PBEsol ΔSCF on r²SCAN+rVV10 geometries predicts that a surface Zr atom (bonded to 6 O, and to N of the adsorbate; 1.5 Å below the adsorbate-free surface's top heavy atom) beside the adsorbed product of the step O-Hf(NEtMe)3* + H2O → O-Hf(NEtMe)2(OH)* + HNEtMe (earlier: Hf(NEtMe)4 binds at O-H and loses NEtMe as HNEtMe) on hydroxylated monoclinic ZrO2(-111) surface (4.5 bridging OH/nm²) (θ = 0.75 nm⁻²) (remark: its lab check passed, but had no case like this; its calibration, in a metal, may not carry over; the product may have lower forms; less sure for a transition metal in a compound) has a core-level Zr 3d5/2 binding energy (from the vacuum level of the adsorbate-free surface, calibrated to one measured line) of 185.72 eV.